{"compound": "orthorhombic ordered Mg₀.₅Zn₀.₅O", "space_group": "Pna2₁, no. 33", "method": "the study of doping limits (r2SCAN, against HSE06's band edges)", "Fermi-level limit for hole doping, measured upward from the top of the valence band [eV]": 0.20, "n-type doping limit below the conduction band minimum [eV]": -1.10, "min(n-type doping limit below CBM, p-type doping limit above VBM) [eV]": -1.10}
{"compound": "tetragonal Mn₃FeAl₄", "space_group": "P4/mmm, no. 123", "system": "(110) surface plane", "method": "r²SCAN", "E_surf [J m-2]": 1.74}
{"compound": "orthorhombic PbCd₂O₄", "space_group": "Pbam, no. 55", "system": "(101) surface plane", "method": "r²SCAN", "E_surf [J m-2]": 0.95}
{"compound": "MgCdSi2P4", "space_group": "I-4", "system": "(110) surface", "method": "r2SCAN+rVV10", "semilocal EA [eV]": 4.04, "ionisation potential from a semi-local functional [eV]": 5.70}